{"formula": "Sn2SiGeS4Se4", "sg": "C2, monoclinic", "xc": "GGA-PBEsol", "harmonic average of the effective mass of holes over crystal directions [m_0]": 0.668, "frequency of the highest optical mode at Γ in the computed cell [cm⁻¹]": 526.9, "enthalpy of mixing ΔH_mix from the C2 end members SnGeS2Se2 and SnSiS2Se2 [meV atom⁻¹]": 0.388, "G_Hill [GPa]": 10.32, "Young's modulus (Voigt–Reuss–Hill average) [GPa]": 25.81, "Poisson's ratio (Voigt–Reuss–Hill average)": 0.250}
{"formula": "InAl4P3As2", "sg": "Cm, monoclinic", "xc": "GGA-PBE", "remark": "doubtful", "harmonic average of the effective mass of holes over crystal directions [m_0]": 0.443}
{"formula": "SnGe3HfSiN8", "sg": "Pm, monoclinic", "xc": "GGA-PBE", "remark": "doubtful", "harmonic average of the effective mass of holes over crystal directions [m_0]": 1.618}
{"formula": "In2AlPAs2", "sg": "Imm2, orthorhombic", "xc": "GGA-PBEsol", "harmonic average of the effective mass of holes over crystal directions [m_0]": 0.109, "G_Hill [GPa]": 32.20, "Young's modulus (Voigt–Reuss–Hill average) [GPa]": 82.87, "Poisson's ratio (Voigt–Reuss–Hill average)": 0.287, "estimated Vickers hardness (empirical correlation) [GPa]": 4.862}
{"formula": "Rb2N2O3S3", "sg": "Pm, monoclinic", "xc": "GGA-PBEsol", "remark": "doubtful", "harmonic average of the effective mass of holes over crystal directions [m_0]": 4.591}
{"formula": "SnSiS2Se2", "sg": "P1, triclinic", "xc": "PBEsol+D3", "remark": "doubtful", "harmonic average of the effective mass of holes over crystal directions [m_0]": 0.674}
{"formula": "Bi2Sb2Se3Te3", "sg": "Pm", "xc": "PBE+D3(BJ)", "remark": "doubtful: the gap is so narrow that the bands may be inverted", "harmonic average of the effective mass of holes over crystal directions [m_0]": 0.121}
{"formula": "Mg6TeSe5", "sg": "P31m, trigonal", "xc": "GGA-PBEsol", "harmonic average of the effective mass of holes over crystal directions [m_0]": 0.542, "G_Hill [GPa]": 13.85, "Young's modulus (Voigt–Reuss–Hill average) [GPa]": 37.75, "frequency of the highest optical mode at Γ in the computed cell [cm⁻¹]": 292.8, "enthalpy of mixing ΔH_mix from the P63mc end members MgTe and MgSe [meV atom⁻¹]": 5.564, "Poisson's ratio (Voigt–Reuss–Hill average)": 0.362}
{"formula": "tungsten sulfide WS2", "sg": "P63/mmc, hexagonal", "case": "ultrathin sheet, 2-layer", "xc": "GLLB-SC", "harmonic average of the effective mass of holes over crystal directions [m_0]": 0.878}
{"formula": "MoO3-II", "xc": "GLLB-SC", "remark": "doubtful", "harmonic average of the effective mass of holes over crystal directions [m_0]": 1.915}
{"formula": "Al4BAs5", "sg": "Imm2, orthorhombic", "xc": "GGA-PBEsol", "harmonic average of the effective mass of holes over crystal directions [m_0]": 0.213}
{"formula": "MgZnSe2", "sg": "P3m1", "xc": "DFT-LDA", "harmonic average of the effective mass of holes over crystal directions [m_0]": 0.318}
{"formula": "Rb2SnBr4Cl2", "sg": "I4/mmm", "xc": "GGA-PBEsol", "remark": "doubtful", "harmonic average of the effective mass of holes over crystal directions [m_0]": 0.999}
{"formula": "lutetium aluminum gallium oxide Lu6AlGaO12", "sg": "R-3, rhombohedral", "xc": "GGA-PBE", "harmonic average of the effective mass of holes over crystal directions [m_0]": 1.996}
{"formula": "MgHgI4", "sg": "P21/m", "xc": "PBEsol+D3(BJ)", "harmonic average of the effective mass of holes over crystal directions [m_0]": 0.682}
{"formula": "PAsO4", "sg": "Pnma, orthorhombic", "case": "ultrathin sheet, 1-layer", "xc": "r2SCAN+D3(BJ)", "remark": "doubtful", "harmonic average of the effective mass of holes over crystal directions [m_0]": 4.776}
{"formula": "rubidium potassium aluminum fluoride RbKAl2F8", "sg": "Cmmm, orthorhombic", "xc": "GGA-PBEsol", "remark": "doubtful", "harmonic average of the effective mass of holes over crystal directions [m_0]": 3.330}
{"formula": "Sn5SiC6", "sg": "P31m, trigonal", "xc": "GGA-PBEsol", "harmonic average of the effective mass of holes over crystal directions [m_0]": 0.351, "G_Hill [GPa]": 99.91, "Young's modulus (Voigt–Reuss–Hill average) [GPa]": 244.7, "frequency of the highest optical mode at Γ in the computed cell [cm⁻¹]": 737.7, "enthalpy of mixing ΔH_mix from the P63mc end members SiC and SnC [meV atom⁻¹]": 23.78}
{"formula": "SnPtS2Se2", "sg": "C2/m, monoclinic", "case": "ultrathin sheet, 2-layer", "xc": "r2SCAN+rVV10+SOC", "harmonic average of the effective mass of holes over crystal directions [m_0]": 0.361}
{"formula": "indium gallium oxide InGaO3", "sg": "R32, rhombohedral", "xc": "GGA-PBE", "remark": "doubtful", "harmonic average of the effective mass of holes over crystal directions [m_0]": 2.543}
{"formula": "ZrSiC2", "sg": "R3m", "xc": "r2SCAN meta-GGA", "harmonic average of the effective mass of holes over crystal directions [m_0]": 0.819}
{"formula": "yttrium scandium aluminum nitride Y2ScAl5N8", "sg": "P1, triclinic", "xc": "GGA-PBEsol", "harmonic average of the effective mass of holes over crystal directions [m_0]": 0.507, "enthalpy of mixing ΔH_mix from the C2/m end members YSc3N4 and YAl3N4 [meV atom⁻¹]": 47.31}
{"formula": "InSbSeTe2", "sg": "R3m", "case": "sheet, 1 layer", "xc": "DFT-LDA", "harmonic average of the effective mass of holes over crystal directions [m_0]": 0.238}
{"formula": "Sb4AsTe4Br", "sg": "Cm, monoclinic", "xc": "PBE+D3(BJ)", "remark": "doubtful: the gap is so narrow that the bands may be inverted", "harmonic average of the effective mass of holes over crystal directions [m_0]": 0.192}